First-principles data

Crystal; Space group; System; Method; Result
β-tridymite SiO2; -; +1.6% isotropic strain within the (10-10) plane; PBE; "energy relative to the unstrained structure 6.114 meV per atom; average in-plane normal stress (+ tensile, − compressive) 3.555 GPa"
orthorhombic Ca2Ge; -; (001) plane strained biaxially by -1.5%, remaining dimensions unchanged; PET-MAD-S 1.6+D3(BJ) (machine-learned potential); "energy relative to the unstrained structure 3.398 meV per atom; average in-plane normal stress (+ tensile, − compressive) -1.387 GPa"
MgCdZn2S4; Pm, No. 6; +3% isotropic strain within the (001) plane; PET-MAD-S 1.6 (machine-learned potential); "energy relative to the unstrained structure 13.33 meV per atom; average in-plane normal stress (+ tensile, − compressive) 3.243 GPa"
ordered In0.5Al0.5Sb; P3m1, No. 156; under uniaxial strain of -0.75% in the [11-20] direction; PET-MAD-S 1.6 (machine-learned potential); "energy relative to the unstrained structure 0.371 meV per atom; stress along the uniaxial loading direction (positive for tension) -0.487 GPa"
Ba2SrTi3O9; Pm, No. 6; +2.4% isotropic strain within the (001) plane; r2SCAN; "energy relative to the unstrained structure 8.140 meV per atom; average in-plane normal stress (+ tensile, − compressive) 4.637 GPa"
WMo4As3P2; Cm, No. 8; +1% isotropic strain within the (010) plane; SevenNet-0 (machine-learned potential); "energy relative to the unstrained structure 1.588 meV per atom; average in-plane normal stress (+ tensile, − compressive) 1.639 GPa"
A15 V3Si; -; +2% isotropic strain within the (001) plane; MACE-MPA-0 (machine-learned potential); "energy relative to the unstrained structure 7.883 meV per atom; average in-plane normal stress (+ tensile, − compressive) 4.782 GPa"
Mg2Co3Ni3C2; P-4m2, No. 115; +3% isotropic strain within the (001) plane; MACE-MPA-0 (machine-learned potential); "energy relative to the unstrained structure 18.37 meV per atom; average in-plane normal stress (+ tensile, − compressive) 8.437 GPa"
CdHgSSe; Pmm2, No. 25; +3.6% isotropic strain within the (001) plane; r2SCAN; "energy relative to the unstrained structure 8.348 meV per atom; average in-plane normal stress (+ tensile, − compressive) 1.350 GPa"
HfZrTiN3; P3m1; +2.4% biaxial strain in the (0001) plane; PET-MAD-S 1.6 (machine-learned potential); "energy relative to the unstrained structure 14.83 meV per atom; average in-plane normal stress (+ tensile, − compressive) 8.791 GPa"
ordered Mg0.5Zn0.5O; P-6m2, No. 187; -0.5% isotropic strain within the (10-10) plane; LDA; "energy relative to the unstrained structure 0.427 meV per atom; average in-plane normal stress (+ tensile, − compressive) -0.869 GPa"
Hf3TaNb2C6; P-3m1, No. 164; -2.4% isotropic strain within the (11-20) plane; PET-MAD-S 1.6 (machine-learned potential); "energy relative to the unstrained structure 23.06 meV per atom; average in-plane normal stress (+ tensile, − compressive) -13.71 GPa"
ordered Sn0.25Si0.75; P3m1, No. 156; under uniaxial strain of +0.8% in the [11-20] direction; LDA; "energy relative to the unstrained structure 0.381 meV per atom; stress along the uniaxial loading direction (positive for tension) 0.816 GPa"
BaSrHf2O6; P4/mmm, No. 123; under +2.4% shear between [110] and [001]; PBEsol; "energy relative to the unstrained structure 2.173 meV per atom; shearing stress (τ) 2.080 GPa"
CoNiSi4; R-3m, No. 166; (10-10) plane strained biaxially by +1%, remaining dimensions unchanged; GFN1-xTB (tight binding); "energy relative to the unstrained structure 2.506 meV per atom; average in-plane normal stress (+ tensile, − compressive) 2.594 GPa"
Y2ScGaAlN5; Cm, No. 8; +1.5% [100] uniaxial strain, lateral dimensions fixed; PBEsol; "energy relative to the unstrained structure 2.473 meV per atom; stress along the uniaxial loading direction (positive for tension) 4.791 GPa"